Calculated properties

Crystal	Case	Theory	Remark	ZPE correction to the forward barrier (H) [eV]	Zero-point energy contribution to the forward reaction barrier for deuterium [eV]	Zero-point contribution to the barrier of the back reaction with hydrogen [eV]	Change in reverse barrier height due to zero-point energy, D case [eV]	Reaction-energy shift from zero-point motion for ¹H [eV]	Reaction-energy shift from zero-point motion for ²H [eV]
near-interfacial V_O in model 2 of an amorphous SiO2/InGaZnO4 bilayer, both layers amorphous	6.4 Å into the amorphous InGaZnO4 from interface 2, total charge +2, reaction: H in the O vacancy + H on a nearby anion → the vacancy + H2	DFT (r2SCAN)	one path at one site in one model; an end point may not be fully relaxed; only H's modes are counted; not checked against measurements	-0.121	-0.086	-0.058	-0.041	-0.063	-0.045
Si_2O≡Si dangling bond near the Si(001)/SiO2 interface	1.2 Å into the Si from interface 1, total charge 0, reaction: Si• + HCl → Si-Cl + H	DFT (r2SCAN)	one path at one site in one model; a route with other bond changes is lower; the released atom ends up bonded, not free; an end point may not be fully relaxed; more than one step, with one saddle converged; the path dips below its start; the path dips below its end; only H's modes are counted, with one too many at the saddle; not checked against measurements	-0.057	-0.040	-0.020	-0.014	-0.037	-0.026
Si dangling bond with mixed back-bonding (two C, one N) near nitrided-SiO2-covered 4H-SiC(11-20)	0.6 Å into the 4H-SiC from interface 2, total charge 0, reaction: Si-H + H2O → Si-OH + H2	DFT (r2SCAN)	one path at one site in one model; an end point may not be fully relaxed; only H's modes are counted; not checked against measurements	-0.144	-0.102	0.065	0.046	-0.209	-0.148